First-principles data

Q: What does r²SCAN+rVV10 give for the reaction C6H4N3* + H2O → benzotriazole + OH* at a full inhibitor layer of benzotriazole (bound by benzotriazole + NH2* → C6H4N3* + NH3; 3.4 per nm²) on non-crystalline Si3N4 with 4.3 surface NH2 and 4.3 surface NH per square nanometer (lateral cell area: 1.16 nm²) (remark: its edge-sharing tetrahedra may be unusually reactive; one patch of a glass that a learned potential made; the slab has a lower form)?
A: The bond distance of the new O-Si bond in the final state is 1.65 Å.